Computed values

* methylated amorphous SiO2 (a model of SiOCH), with 2.8 Si-CH3 and 1.4 OH per nm², reaction Ru(chd)(CO)3 → Ru(chd)(CO)2* + CO (Ru(chd)(CO)3 = tricarbonyl(1,3-cyclohexadiene)ruthenium) at a full inhibitor layer of bis(dimethylamino)dimethylsilane (bound by SiMe2(NMe2)2 + H* → SiC4H12N* + C2H7N; 0.7 per nm²), 1.45 nm² cell: rev-vdW-DF2//r2SCAN+rVV10 (remark: not checked against measurements; a spectator ligand has slipped on or left its metal; from a constrained structure, not a true saddle; one patch of a glass that a learned potential made; the constraint may raise the top; the slab may have a lower form; the true top may be higher) ΔE_TS (vs. separated reactants) 1.93 eV, activation barrier relative to the adsorbed state 2.48 eV, shift of the transition-state energy by the inhibitor, inhibited less uninhibited surface, each at its best site 0.99 eV
* bare amorphous Al2O3, reaction MoOCl4 → MoOCl3* + Cl*, 1.11 nm² cell: r2SCAN+rVV10 (remark: this method missed its lab check on barriers; one patch of a glass that a learned potential made) ΔE_TS (vs. separated reactants) -1.41 eV
* a-Si3N4 slab terminated by NH2 (4.3 nm⁻²) and NH (4.3 nm⁻²), reaction N-[C2H6ClSi]* + MoO2Cl2 → N-MoOCl2(O[C2H6ClSi])* at a full inhibitor layer of dichlorodimethylsilane (bound by SiMe2Cl2 + H* → SiC2H6Cl* + HCl; 2.6 per nm²), 1.16 nm² cell: rev-vdW-DF2//r2SCAN+rVV10 (remark: not checked against measurements; an unconfirmed saddle; its edge-sharing tetrahedra may be unusually reactive; one patch of a glass that a learned potential made; the slab has a lower form) ΔE_TS (vs. separated reactants) 1.60 eV, activation barrier relative to the adsorbed state 2.15 eV
* bare Ru(0001), reaction HfCp(NMe2)3 → C11H22HfN3* + H* (by C-H scission; HfCp(NMe2)3 = (cyclopentadienyl)tris(dimethylamido)hafnium) at a full inhibitor layer of benzaldehyde (bound by benzaldehyde → C7H5O* + ½ H2; 2.5 per nm²), 1.57 nm² cell: rev-vdW-DF2//r2SCAN+rVV10 (remark: not checked against measurements) ΔE_TS (vs. separated reactants) 0.42 eV, activation barrier relative to the adsorbed state 1.28 eV, shift of the transition-state energy by the inhibitor, inhibited less uninhibited surface, each at its best site 2.76 eV
* clean (110) surface of tungsten, reaction [C4H3N]H* + HfCl4 → [C4H3N]HfCl3* + HCl at a full inhibitor layer of pyrrole (bound by pyrrole → C4H4N* + ½ H2; 4.7 per nm²), 1.48 nm² cell: optB88-vdW//r2SCAN+rVV10 (remark: not checked against measurements) ΔE_TS (vs. separated reactants) 0.70 eV, activation barrier relative to the adsorbed state 1.46 eV, E(separated products) − E(separated reactants) 0.63 eV
* a-HfO2 slab with 6.7 surface OH per nm², reaction O-H* + Ru(tmm)(CO)3 → O-Ru(CO)3(tmm·H)* (Ru(tmm)(CO)3 = tricarbonyl(trimethylenemethane)ruthenium) at a full inhibitor layer of (dimethylamino)trimethylsilane (bound by SiMe3(NMe2) + H* → SiC3H9* + C2H7N; 2.5 per nm²), 1.19 nm² cell: rev-vdW-DF2//r2SCAN+rVV10 (remark: not checked against measurements; from a constrained structure, not a true saddle; one patch of a glass that a learned potential made) ΔE_TS (vs. separated reactants) 1.74 eV, activation barrier relative to the adsorbed state 2.31 eV, shift of the transition-state energy by the inhibitor, inhibited less uninhibited surface, each at its best site 1.21 eV